At the LAK on r²SCAN geometries level, an H atom (neighbours Zn at 1.69 Å (which has 4 O), In at 2.20 Å (5 O); nearest O at 2.42 and 2.42 Å) with the most spin in its sphere at interstitial H (charge 0; as H on metal; nearest metals Zn at 1.7 Å, In at 2.2 Å, Zn at 2.6 Å, Ga at 3.0 Å and Ga at 3.2 Å) in amorphous In-Ga-Zn oxide (In:Ga:Zn = 5:1:3) (remark: a learned potential made the glass; the structure isn't a minimum in HSE06; this form is never the stable one in HSE06) shows a local s spin magnetization inside the PAW sphere of 0.221 electrons.

According to LAK on r²SCAN geometries, an O atom (neighbours In at 2.19 Å (which has 5 O), In at 2.21 Å (5 O), In at 2.23 Å (5 O), In at 2.32 Å (6 O); 2.64 Å from the defect) at an O vacancy (charge +1; the missing O was bonded to 2 In and 1 Zn; nearest metals Zn at 1.9 Å, In at 2.0 Å, In at 2.0 Å, Ga at 3.3 Å and Zn at 3.6 Å) in amorphous InGaZnO₄ cooled from the melt at 3 K/ps (remark: a learned potential made the glass; this form is never the stable one in HSE06) has a local s spin magnetization inside the PAW sphere of 0.011 electrons and a p-electron spin moment of the atom within its PAW sphere of 0.073 electrons.

At the LAK on r²SCAN geometries level, a Zn atom (neighbours O at 1.99, 2.03, 2.21 and 2.42 Å; H at 1.82 Å; nearest metal Ga at 3.00 Å; 1.82 Å from the defect) at an O vacancy holding one H (charge 0; as H on metal; the missing O was bonded to 2 Ga and 1 Zn; nearest metals Ga at 1.9 Å, Ga at 2.0 Å, Zn at 2.3 Å, Ga at 3.2 Å and Ga at 3.3 Å) in amorphous Ga-Zn oxide (Ga:Zn = 5:1) (remark: a learned potential made the glass; it may ionize in a larger cell; this form is never the stable one in HSE06) shows a local s spin magnetization inside the PAW sphere of 0.005 electrons, a p-electron spin moment of the atom within its PAW sphere of 0.006 electrons and a d contribution to the atomic spin moment inside the PAW sphere of 0.003 electrons.

At the LAK on r²SCAN geometries level, an H atom (neighbours In at 1.78 Å (which has 5 O); nearest O at 2.70 and 2.72 Å) at an O vacancy holding one H (charge 0; as H on metal; the missing O was bonded to 2 In, 1 Ga and 1 Zn; nearest metals Zn at 2.0 Å, In at 2.3 Å, In at 2.3 Å, Ga at 2.3 Å and Ga at 3.3 Å) in amorphous indium gallium zinc oxide with an atomic ratio of In:Ga:Zn = 4:1:1 (remark: a learned potential made the glass; it may ionize in a larger cell; this form is never the stable one in HSE06) shows a local s spin magnetization inside the PAW sphere of 0.006 electrons.

At the HSE06 on r²SCAN geometries level, an In atom (neighbours O at 2.11, 2.13, 2.18, 2.22, 2.25 and 2.33 Å; nearest metal Zn at 2.98 Å; 5.38 Å from the defect) at an O vacancy (charge +1; the missing O was bonded to 1 In and 2 Zn; nearest metals Zn at 1.7 Å, Zn at 1.9 Å, In at 2.4 Å, In at 3.4 Å and Zn at 3.6 Å) in amorphous In-Zn oxide (In:Zn = 1:1) (remark: a learned potential made the glass; it may ionize in a larger cell; this form is never the stable one in HSE06) shows a local s spin magnetization inside the PAW sphere of 0.003 electrons, a p-electron spin moment of the atom within its PAW sphere of 0.002 electrons and a d contribution to the atomic spin moment inside the PAW sphere of 0.001 electrons.

At the LAK on r²SCAN geometries level, a Ga atom (neighbours O at 1.80, 1.87, 1.87 and 1.89 Å; nearest metal Ga at 3.11 Å; 4.17 Å from the defect) at an O vacancy (charge +1; the missing O was bonded to 2 In, 1 Ga and 1 Zn; nearest metals In at 1.9 Å, Zn at 2.2 Å, In at 2.4 Å, Ga at 2.6 Å and Ga at 3.7 Å) in amorphous indium gallium zinc oxide with an atomic ratio of In:Ga:Zn = 2:3:1 (remark: a learned potential made the glass; it may ionize in a larger cell; this form is never the stable one in HSE06) shows a local s spin magnetization inside the PAW sphere of 0.004 electrons, a p-electron spin moment of the atom within its PAW sphere of 0.003 electrons and a d contribution to the atomic spin moment inside the PAW sphere of 0.001 electrons.

According to HSE06 on r²SCAN geometries, a Ga atom (neighbours O at 1.89, 1.93 and 2.00 Å; nearest metal Zn at 3.09 Å; 2.67 Å from the defect) with the most spin in its sphere at an O vacancy holding one H (charge 0; as H on metal; the missing O was bonded to 1 Ga and 3 Zn; nearest metals Zn at 1.7 Å, Zn at 1.9 Å, Zn at 2.3 Å, Ga at 2.7 Å and Zn at 3.3 Å) in amorphous Ga-Zn-O with Ga:Zn = 1:2 (remark: a learned potential made the glass; this form is never the stable one in HSE06) has a local s spin magnetization inside the PAW sphere of 0.124 electrons, a p-electron spin moment of the atom within its PAW sphere of 0.061 electrons and a d contribution to the atomic spin moment inside the PAW sphere of 0.014 electrons.

At the HSE06 on r²SCAN geometries level, an In atom (neighbours O at 2.12, 2.12, 2.14, 2.18 and 2.53 Å; H at 2.23 Å; nearest metal In at 3.37 Å; 2.23 Å from the defect) at interstitial H (charge 0; as H on metal; nearest metals Zn at 1.7 Å, In at 2.2 Å, In at 2.8 Å, In at 3.0 Å and Ga at 3.2 Å) in amorphous indium gallium zinc oxide with an atomic ratio of In:Ga:Zn = 10:1:1 (remark: a learned potential made the glass; the structure isn't a minimum in HSE06; this form is never the stable one in HSE06) shows a local s spin magnetization inside the PAW sphere of -0.006 electrons, a p-electron spin moment of the atom within its PAW sphere of -0.001 electrons and a d contribution to the atomic spin moment inside the PAW sphere of 0.006 electrons.

According to r2SCAN, an O atom (neighbours Ga at 1.78 Å (which has 3 O), Ga at 1.91 Å (4 O), Ga at 2.11 Å (5 O); 2.77 Å from the defect) at an O vacancy holding two H (charge +1; as H2; the missing O was bonded to 1 In and 2 Ga; nearest metals Ga at 1.9 Å, Ga at 2.2 Å, In at 2.4 Å, Ga at 3.3 Å and Ga at 3.6 Å) in amorphous In-Ga-O with In:Ga = 1:5 (remark: a learned potential made the glass; this form is never the stable one in HSE06) has a local s spin magnetization inside the PAW sphere of 0.002 electrons and a p-electron spin moment of the atom within its PAW sphere of 0.029 electrons.

At the LAK on r²SCAN geometries level, a Ga atom (neighbours O at 1.78, 1.83 and 1.87 Å; nearest metal Ga at 2.83 Å; 2.29 Å from the defect) at an O vacancy holding one H (charge 0; as H on metal; the missing O was bonded to 2 Ga and 1 Zn; nearest metals Zn at 1.9 Å, Ga at 1.9 Å, Ga at 2.3 Å, Zn at 3.3 Å and Ga at 3.3 Å) in amorphous Ga-Zn-O with Ga:Zn = 1:1 (remark: a learned potential made the glass; this form is never the stable one in HSE06) shows a local s spin magnetization inside the PAW sphere of 0.027 electrons, a p-electron spin moment of the atom within its PAW sphere of 0.062 electrons and a d contribution to the atomic spin moment inside the PAW sphere of 0.016 electrons.

According to r2SCAN, an In atom (neighbours O at 2.06, 2.08, 2.10, 2.19 and 2.23 Å; nearest metal Zn at 3.20 Å; 4.65 Å from the defect) at an O vacancy (charge +1; the missing O was bonded to 1 In and 3 Zn; nearest metals Zn at 1.9 Å, Zn at 2.4 Å, In at 2.4 Å, Zn at 2.5 Å and In at 3.3 Å) in amorphous In-Zn-O with In:Zn = 2:1 (remark: a learned potential made the glass; this form is never the stable one in HSE06) has a local s spin magnetization inside the PAW sphere of -0.001 electrons, a p-electron spin moment of the atom within its PAW sphere of -0.002 electrons and a d contribution to the atomic spin moment inside the PAW sphere of 0.000 electrons.

According to HSE06 on r²SCAN geometries, an H atom (neighbours Zn at 1.80 Å (which has 3 O), Zn at 1.81 Å (4 O); nearest O at 2.33 and 2.49 Å) at an O vacancy holding two H (charge +1; as two H on metals; the missing O was bonded to 1 In and 3 Zn; nearest metals In at 1.9 Å, Zn at 2.1 Å, Zn at 2.2 Å, Zn at 2.4 Å and In at 3.3 Å) in amorphous In-Zn-O with In:Zn = 1:3 (remark: a learned potential made the glass; the structure isn't a minimum in HSE06; this form is never the stable one in HSE06) has a local s spin magnetization inside the PAW sphere of 0.205 electrons.